Compound & Symmetry & Theory & Mean distance from Sn to its nearest neighbour [Å] \\
\hline
Sn3Si2CGe4 & Imm2 & DFT-PBEsol & 2.507 \\
Sn$_5$Si$_4$C$_3$ & No. 8 & DFT-PBE & 2.300 \\